Computed values

Calculations on a Si atom (in C4H11O3Si; bonded to 3 O, and to O of the surface) of the adsorbed product of the step O-Si(OEt)3* + H2O → O-Si(OH)(OEt)2* + EtOH (earlier: Si(OEt)4 binds at O-H and loses OEt as EtOH) on amorphous SiO2 with 4.1 OH groups/nm² (at a coverage of 0.69/nm²) with PBEsol ΔSCF on r2SCAN+rVV10 geometries (remark: not checked against measurements; one small patch, and a learned potential made the glass; the surface is metastable, as it has a lower form; the product may have lower forms) yield a core-level Si 2p3/2 binding-energy shift (relative to Si bonded to 4 O in gaseous Si(OEt)4) of 0.59 eV.

Calculations on a Si atom (in C3H9Si; bonded to 3 C, and to O of the surface) of the adsorbed product of the step SiMe3Cl → SiMe3* + Cl* on bare α-Al2O3(0001) (coverage 0.73 per nm²) with PBEsol ΔSCF on r2SCAN+rVV10 geometries (remark: not checked against measurements; the product may have lower forms) yield a shift of the silicon 2p3/2 binding energy from that of silicon bonded to 3 C and one Cl in trimethylsilyl chloride vapour of -1.00 eV.

Calculations on a Si atom (in C2H6NSi; bonded to N, and to 3 Ru of the surface) of reacted SiH3(NMe2) (split into C2H7NSi (on Ru) and 2 × H (on Ru)) on Ru(0001), with a quarter layer of O in hcp hollows (2×2) (coverage 0.99 per nm²) with RPBE ΔSCF on r2SCAN+rVV10 geometries (remark: not checked against measurements; other products may be lower) yield a core-level Si 2p3/2 binding-energy shift (relative to Si bonded to 3 H and N in gaseous SiH3(NMe2), after adding the adsorbate-free surface's work function) of -1.82 eV.

With r2SCAN ΔSCF on r2SCAN+rVV10 geometries, we obtain for a Si atom (in C3H9Si; bonded to 3 C, and to O of the surface) of the adsorbed product of the step O-H* + SiMe3(NMe2) → O-SiMe3* + HNMe2 on fully OH-functionalized Si(111), one OH per top-layer atom (at a coverage of 0.87/nm²) (remark: not checked against measurements; an idealized termination; the product may have lower forms) a chemical shift of the silicon 2p3/2 binding energy relative to Si with one N and 3 C neighbours in N,N-dimethyltrimethylsilylamine vapour of -0.53 eV, an initial-state part of the Si 2p3/2 shift (relative to Si bonded to N and 3 C in gaseous SiMe3(NMe2)) of 0.57 eV and a final-state (screening) part of the Si 2p3/2 shift (relative to Si bonded to N and 3 C in gaseous SiMe3(NMe2)) of -1.10 eV.

With RPBE ΔSCF on r2SCAN+rVV10 geometries, we obtain for a Si atom (in C6H14NSi; bonded to N, and to O and 2 Ir of the surface) of reacted SiH3(NiPr2) (split into C6H14NSi (on Ir and O), 2 × H (on Ir) and OH (with O from the slab, with no bond to the surface)) on Ir(111) with one fcc-bound O atom per four top-layer Ir atoms (2×2 periodicity) (at a coverage of 0.98/nm²) (remark: not checked against measurements; other products may be lower) a Si 2p3/2 CLS (reference: Si bonded to 3 H and N in SiH3(NiPr2) gas, WF of the adsorbate-free surface added) of -0.35 eV.

Calculations on a Si atom (bonded to 2 N and 2 C) of intact adsorbed SiMe2(NMe2)2 on F-terminated m-HfO2(-111) (18.3 F nm⁻²) (at a coverage of 0.76/nm²) with r2SCAN ΔSCF on r2SCAN+rVV10 geometries (remark: not checked against measurements; the surface is metastable, as it has a lower form; a bond of the surface opens) yield a ΔEb(Si 2p3/2) vs. gas-phase (CH3)2Si[N(CH3)2]2 (Si bonded to 2 N and 2 C) of 2.99 eV, an initial-state part of the Si 2p3/2 shift (relative to Si bonded to 2 N and 2 C in gaseous SiMe2(NMe2)2) of 3.87 eV and a final-state (screening) part of the Si 2p3/2 shift (relative to Si bonded to 2 N and 2 C in gaseous SiMe2(NMe2)2) of -0.88 eV.

Calculations on a Si atom (in Cl3Si; bonded to 3 Cl, and to O of the surface) of reacted SiCl4 (split into Cl3Si (on O and Zn) and Cl (on Ga)) on pristine am-InGaZnO4 surface (at a coverage of 0.86/nm²) with r2SCAN ΔSCF on r2SCAN+rVV10 geometries (remark: not checked against measurements; one small patch, and a learned potential made the glass; other products may be lower) yield a Si 2p3/2 binding energy shift relative to Si bonded to 4 Cl in gas-phase SiCl4 of -1.02 eV, an initial-state contribution to the silicon 2p3/2 chemical shift from silicon with 4 bonded chlorine neighbours in SiCl4 vapour of -0.09 eV and an electronic relaxation part of the silicon 2p3/2 XPS shift, referenced to Si attached to 4 Cl in SiCl4 vapour of -0.93 eV.

Calculations on a Si atom (in C4H12NSi; bonded to 2 H and N, and to N of the surface) of the adsorbed product of the step N-H* + SiH2(NEt2)2 → N-SiH2(NEt2)* + HNEt2 on β-Si3N4 (0001) with surface densities of 6.0 nm⁻² for NH2 and 6.0 nm⁻² for NH (at a coverage of 0.67/nm²) with HSE06 ΔSCF on r2SCAN+rVV10 geometries (remark: not checked against measurements; the product may have lower forms) yield a core-level Si 2p3/2 binding-energy shift (relative to Si bonded to 2 H and 2 N in gaseous SiH2(NEt2)2) of -1.11 eV.

With PBEsol ΔSCF on r2SCAN+rVV10 geometries, we obtain for a Si atom (bonded to H and 3 C) of intact adsorbed SiHMe3 on bare, unpassivated NiSi(010) (space group No. 62, Pnma setting, b shortest) (at a coverage of 0.89/nm²) (remark: not checked against measurements; the thin slab distorts; the surface is metastable, as it has a lower form) a core-level Si 2p3/2 binding-energy shift (relative to Si bonded to H and 3 C in gaseous SiHMe3, after adding the adsorbate-free surface's work function) of -0.86 eV.

With RPBE ΔSCF on r2SCAN+rVV10 geometries, we obtain for a Si atom (bonded to 3 H, and to 3 Cu of the surface) of intact adsorbed Si2H6 on clean (111) surface of copper (at a coverage of 1.14/nm²) (remark: not checked against measurements; partly dissociated, with a bond stretched by over 18%; at best metastable, as a reacted form is lower) a chemical shift of the silicon 2p3/2 binding energy relative to Si with 3 H and one Si as neighbours in Si2H6 vapour after adding the work function of the surface without adsorbate of -1.92 eV.

With PBEsol ΔSCF on r2SCAN+rVV10 geometries, we obtain for a Si atom (bonded to 2 N and 2 C) of intact adsorbed SiMe2(NMe2)2 on bare Mo(110) (coverage 0.89 per nm²) (remark: not checked against measurements; at best metastable, as a reacted form is lower; the hole is probably overscreened in this small cell) a core-level Si 2p3/2 binding-energy shift (relative to Si bonded to 2 N and 2 C in gaseous SiMe2(NMe2)2, after adding the adsorbate-free surface's work function) of 0.81 eV.

Calculations on a Si atom (in C2H6Si; bonded to 2 C, and to 2 Ru of the surface) of reacted SiHMe3 (split into C2H6Si (on Ru), H (on Ru) and CH3 (on Ru)) on bare (110) face of RuAl (at a coverage of 1.00/nm²) with RPBE ΔSCF on r2SCAN+rVV10 geometries (remark: not checked against measurements; other products may be lower) yield a core-level Si 2p3/2 binding-energy shift (relative to Si bonded to H and 3 C in gaseous SiHMe3, after adding the adsorbate-free surface's work function) of -1.93 eV.